First-principles data

We ran r²SCAN+rVV10 on an isolated slab with 5 metal-atom layers built from bulk ferroelectric Pca21 ZrO2 in the (111) orientation (polar c direction, ε_∥ = +1.5% (biaxial), both faces bare) (remark: not checked against measurements) and found that its energy of the bulk counterpart under the same strain above the strain-free bulk P21/c phase is 51.1 meV per cation and its vacuum level (VL) offset of the +P face with respect to the −P face is -1.18 eV.
When a free-standing HfO2 slab (parent phase: tetragonal P42/nmc, orientation: (100), cation layers: 8) (3.6 × 3.6 × 5.2 Å cell setting, -3% equibiaxial strain, adsorbate-free) is calculated with one-shot HSE06 on r²SCAN+rVV10 orbitals and geometries (remark: not checked against measurements), the energy of the bulk counterpart under the same strain above the strain-free bulk P21/c phase is 226.7 meV per cation.